* FeRuZn6 (space group Cmcm), under +1.5% shear between [010] and [001]: r2SCAN meta-GGA magnetic moment 0.0 μB per atom
* VAu3 (space group P63/mmc): HSE06 hybrid DFT (remark: not the ground state) magnetic moment 0.8 μB per atom
* Fe7Ga (space group I4/mmm): r2SCAN meta-GGA magnetic moment 2.2 μB per atom
* Ti5Mn3 (space group P4/mmm), on the lattice of Zr5Mn3: DFT (PBEsol) (remark: doubtful) magnetic moment 0.2 μB per atom
* MnFeCo2Ni (space group Fmm2), under biaxial strain of +1.2% in the (001) plane: r2SCAN meta-GGA magnetic moment 2.0 μB per atom
* ZnNi5 (space group Cmmm), uniaxial strain ∥ [100]: -1.5%: DFT (PBEsol) magnetic moment 0.3 μB per atom
* H4CrO2Cl2 (space group C2/m), two-up, one-down spin sequence: PBE0 magnetic moment 0.1 μB per atom
* Li2SrCrO4 (space group I-42m): SCAN magnetic moment 0.2 μB per atom
* Co4PdCu (space group P-6), -0.8% uniaxial strain along [11-20]: r2SCAN meta-GGA magnetic moment 1.3 μB per atom
* MnFeGe2 (space group P4/mmm), on the lattice of MnFeSi2: PBEsol+SOC magnetic moment 0.1 μB per atom
* Mn3Ge (space group Pm-3n): rev-vdW-DF2 (remark: doubtful) magnetic moment 0.5 μB per atom; vs measured: Mn3Ge (D0_22, I4/mmm): saturation moment per atom = 0.23 μB (298 K, composition Mn3.4Ge)
* CeSF (space group P63/mmc): DFT (PBEsol) magnetic moment 0.3 μB per atom
* YMn3Ga9 (space group C2/m), +1.5% uniaxial strain along [001]: r2SCAN meta-GGA magnetic moment 0.7 μB per atom
* Cr2FeGa (space group F-43m): mBEEF (remark: doubtful) magnetic moment 0.2 μB per atom
* Pt5Ni3 (space group Cmmm), ferromagnetic configuration: r2SCAN meta-GGA magnetic moment 0.5 μB per atom
* YNiO3 (space group Pnma): BEEF-vdW magnetic moment 0.2 μB per atom